tetragonal Cu₂GaAlS₄ (space group I4̄, No. 82) / r2SCAN+rVV10 / crystal elongation from the Wulff construction: 1.26 / flatness of the Wulff construction: 1 / proportion of the equilibrium particle surface occupied by the dominant facet type: 53 % / ⟨γ⟩_Wulff: 0.76 J/m² / E_form (5 nm NP): -0.726 eV atom⁻¹ / ECS sphericity: 0.92